1. AlIn<sub>3</sub>P<sub>4</sub> (P-43m, No. 215): DD-RSH-CAM with spin-orbit coupling calculated smallest vertical gap relative to the band gap E<sub>g</sub>, both from DD-RSH-CAM 0.00 eV
2. Cu<sub>4</sub>PSe<sub>4</sub>I (I-4, No. 82): DD-RSH-CAM with spin-orbit coupling calculated smallest vertical gap relative to the band gap E<sub>g</sub>, both from DD-RSH-CAM 0.00 eV
3. magnesium metastannate (P-31c, No. 163): DD-RSH-CAM with spin-orbit coupling calculated smallest vertical gap relative to the band gap E<sub>g</sub>, both from DD-RSH-CAM 0.00 eV
4. GaBa<sub>3</sub>N<sub>3</sub> (P6<sub>3</sub>/m, No. 176): DD-RSH-CAM with spin-orbit coupling calculated smallest vertical gap relative to the band gap E<sub>g</sub>, both from DD-RSH-CAM 0.11 eV
5. lithium metagallate (Pnma, No. 62): DD-RSH-CAM with spin-orbit coupling calculated smallest vertical gap relative to the band gap E<sub>g</sub>, both from DD-RSH-CAM 0.04 eV
6. K4Li2Ba3Mg3H18 (P-3m1): DD-RSH-CAM with spin-orbit coupling calculated smallest vertical gap relative to the band gap E<sub>g</sub>, both from DD-RSH-CAM 0.28 eV
7. Bi<sub>5</sub>La<sub>3</sub>O<sub>8</sub>I<sub>4</sub>Br<sub>4</sub> (Cmm2, No. 35): DD-RSH-CAM with spin-orbit coupling calculated smallest vertical gap relative to the band gap E<sub>g</sub>, both from DD-RSH-CAM 0.02 eV
8. Sn<sub>2</sub>NaF<sub>5</sub> (P4<sub>2</sub>/nbc, No. 133): DD-RSH-CAM with spin-orbit coupling calculated smallest vertical gap relative to the band gap E<sub>g</sub>, both from DD-RSH-CAM 0.00 eV
9. Ga2S3 (Cmc21): DD-RSH-CAM with spin-orbit coupling calculated smallest vertical gap relative to the band gap E<sub>g</sub>, both from DD-RSH-CAM 0.00 eV
10. Sn<sub>3</sub>O<sub>4</sub>F<sub>4</sub> (C2/c, No. 15): DD-RSH-CAM with spin-orbit coupling calculated smallest vertical gap relative to the band gap E<sub>g</sub>, both from DD-RSH-CAM 0.00 eV
11. HfY<sub>2</sub>S<sub>5</sub> (Pnma, No. 62): DD-RSH-CAM with spin-orbit coupling calculated smallest vertical gap relative to the band gap E<sub>g</sub>, both from DD-RSH-CAM 0.00 eV
12. silver metaborate (Cc, No. 9): DD-RSH-CAM with spin-orbit coupling calculated smallest vertical gap relative to the band gap E<sub>g</sub>, both from DD-RSH-CAM 0.06 eV
13. Ga<sub>2</sub>BeO<sub>4</sub> (Fd-3m, No. 227): DD-RSH-CAM with spin-orbit coupling calculated smallest vertical gap relative to the band gap E<sub>g</sub>, both from DD-RSH-CAM 0.02 eV
14. Al<sub>2</sub>Li<sub>4</sub>SbTe<sub>2</sub>I<sub>3</sub> (P-4m2, No. 115): DD-RSH-CAM with spin-orbit coupling calculated smallest vertical gap relative to the band gap E<sub>g</sub>, both from DD-RSH-CAM 0.00 eV
15. cubic lutetium digermanate: DD-RSH-CAM with spin-orbit coupling calculated smallest vertical gap relative to the band gap E<sub>g</sub>, both from DD-RSH-CAM 0.09 eV
16. V<sub>4</sub>Ca<sub>5</sub>O<sub>15</sub> (P321, No. 150): DD-RSH-CAM calculated smallest vertical gap relative to the band gap E<sub>g</sub>, both from DD-RSH-CAM 0.03 eV
17. Cu3PSe3S (Pmn21): DD-RSH-CAM with spin-orbit coupling calculated smallest vertical gap relative to the band gap E<sub>g</sub>, both from DD-RSH-CAM 0.15 eV
18. HgCaO<sub>2</sub> (R-3m, No. 166): DD-RSH-CAM with spin-orbit coupling calculated smallest vertical gap relative to the band gap E<sub>g</sub>, both from DD-RSH-CAM 0.44 eV
19. Na3AgSn2S6 (C2/m): DD-RSH-CAM with spin-orbit coupling calculated smallest vertical gap relative to the band gap E<sub>g</sub>, both from DD-RSH-CAM 0.14 eV
20. Cs3Li2CuSeS2 (Pmmn): DD-RSH-CAM with spin-orbit coupling calculated smallest vertical gap relative to the band gap E<sub>g</sub>, both from DD-RSH-CAM 0.01 eV
21. CuBe2GaSe4 (I-4): DD-RSH-CAM with spin-orbit coupling calculated smallest vertical gap relative to the band gap E<sub>g</sub>, both from DD-RSH-CAM 0.00 eV